At the rev-vdW-DF2 level, the band of the Si-O stretch of OH bonded to Si (mixed with the bend of OH bonded to Si; the lower in wavenumber of 2 such; one mode per cell) at the reacting site after the step O-H* + Si(nPr)Cl3 → O-Si(nPr)Cl2* + HCl on amorphous SiO2 with 4.1 OH per nm² (1.5 nm² cell) (remark: such values missed their lab check in r2SCAN+rVV10; one small patch, and a learned potential made the glass; the product may have lower forms) shows a harmonic frequency ω of 883 cm⁻¹.